Calculated properties

Calculations on chalcopyrite copper aluminum disulfide (#122) with DD-r²SCANH with spin-orbit coupling yield a calculated electronic band gap of 3.45 eV. Measurements on it find a band gap of 3.49 eV (chalcopyrite). With r2SCAN, we obtain for Na2BiCu4O8 (#72) a volume of 12.2 Å³/atom.